Computed values

Task: estimate the HSE06 result for a (010)-oriented surface of Ge3Se4 in C2/m (3.7-Å-thick slab) (remark: doubtful: this k-mesh is coarse for a metal).
Answer: vacuum work function 4.96 eV

Q: What does vdW-DF3-opt1 give for the (110) surface of Ag4Cu in Pmmm (9.1 Å film)?
A: The vacuum work function is 4.76 eV.

Q: What does PBEsol give for a (001)-oriented surface of Co2Ni3 in I4/mmm (17.5-Å-thick slab)?
A: The vacuum work function is 4.85 eV.

Q: What does HSE06 give for a (110) film of MgScRhPd (about 11 Å thick, with Li for the outermost Mg)?
A: The vacuum work function is 3.82 eV.

Q: What does WC give for a (110)-oriented surface of RuCo4Ni in Amm2 (6.4-Å-thick slab)?
A: The vacuum work function is 4.33 eV.

Task: estimate the PBEsol result for a (101)-oriented surface of NbSn2 in I4/mcm (10.8-Å-thick slab).
Answer: vacuum work function 4.34 eV

Q: What does r2SCAN give for a (001) film of ThN (about 13 Å thick)?
A: The vacuum work function is 1.81 eV.

Q: What does PBEsol+SOC give for the (110) surface of Fe3Ge in Fm-3m (8.0 Å film)?
A: The vacuum work function is 4.71 eV.

Task: estimate the optPBE-vdW result for a (10-10)-oriented surface of Mg3RhPt2 in P-3m1 (3.8-Å-thick slab).
Answer: vacuum work function 3.69 eV

Task: estimate the r2SCAN result for a (110)-oriented surface of AuAg8 in I4/mmm (12.2-Å-thick slab).
Answer: vacuum work function 4.23 eV

Task: estimate the r2SCAN result for a (100)-oriented surface of SrGaN in P4/nmm (9.4-Å-thick slab).
Answer: vacuum work function 2.84 eV

Task: estimate the HSEsol result for a (10-10)-oriented surface of Ca4RhAg3 in R-3m (4.4-Å-thick slab).
Answer: vacuum work function 2.65 eV

Q: What does MS-PBEl give for a (100) film of Zr2AlSi2 (about 8 Å thick (on the ordered crystal's own axes))?
A: The vacuum work function is 4.11 eV.

Task: estimate the HISS result for a (100)-oriented surface of SrPt2CuGa in I-4m2 (8.3-Å-thick slab).
Answer: vacuum work function 3.56 eV

Q: What does rMS-RPBEl give for a (11-20)-oriented surface of V4AuSiC2 in P-6m2 (7.3-Å-thick slab)?
A: The vacuum work function is 3.90 eV.

Q: What does HSE06 give for a (10-10)-oriented surface of La2Pd4InAl in P-3m1 (11.7-Å-thick slab)?
A: The vacuum work function is 3.29 eV.